First-principles data

Within DFT (PBE), aluminum telluride (space group P61, no. 169) (under an applied pressure of 2 GPa) is found to have a calculated direct gap Eg,dir of 1.450 eV. Experimentally, Al2Te3 (hexagonal, P63mc) at ambient pressure has a band gap of 2.2 eV.